Compound, Space group, Case, Theory, Remark, Result
IrRu₄Ag, P3m1, -, MACE-MPA-0 (machine-learned potential), -, stiffness matrix element C44 76.70 GPa; ν_H 0.293; v_L (polycrystal) 5.558 km s⁻¹; transverse elastic wave velocity in the polycrystal 3.005 km s⁻¹; Θ_D (elastic) 409.8 K
Mg2BeZn2Te5, I-4m2, -1.6% uniaxial strain along [110], DFT-HSE06, -, avg. transverse strain ε_T 0.573 %
CoNi₂Cu₂, P3̄m1, -, DFT-PBEsol, -, magnetization M 0.53 μB/atom
Mo₃Co₄Sn₂, P3̄m1, -, PET-OMat-S (machine-learned potential), -, stiffness matrix element C11 262.5 GPa; stiffness matrix element C12 153.6 GPa; stiffness matrix element C13 120.0 GPa; stiffness matrix element C33 279.7 GPa; stiffness matrix element C44 23.20 GPa
LaSm₃N₄, Pm3̄m, [110] axis strained uniaxially by -2.4%, PET-OMat-S (machine-learned potential), -, V/N 16.7 Å³ per atom
Pb₂Ti₂O₅, Pmmm, -, DFT-PBEsol, -, formation energy per atom -2.15 eV per atom
TiCoCuIr, F4̄3m, -, PET-OMat-S (machine-learned potential), doubtful: the cell is unstable against strain in DFT, stiffness matrix element C11 142.3 GPa; stiffness matrix element C12 217.6 GPa; stiffness matrix element C44 100.6 GPa
Co₃Ga₂Al, I4/mmm, "I4/mmm configuration, 67% heteroatomic pairs", SevenNet-0 (machine-learned potential), -, Voigt–Reuss–Hill shear modulus 62.92 GPa; polycrystalline Young's modulus (Hill) 169.7 GPa; highest zone-center phonon frequency of the computed cell 293.5 1/cm; energy per atom referenced to the P4/mmm atomic arrangement 4.551 meV per atom; ν_H 0.349; v_L (polycrystal) 5.815 km s⁻¹